Simulation summary

Calculations on the Cl interstitial (Clᵢ) in diamond (carbon) with HSE06 yield a distance between Cl and its nearest neighbor C in the +1 charge state of 1.51 angstrom, a distance between Cl and its nearest neighbor C in the 0 charge state of 1.49 angstrom and a distance between Cl and its nearest neighbor C in the -1 charge state of 1.46 angstrom.